PaOs3B [No. 221]
functional: r²SCAN
bulk modulus K: 287 GPa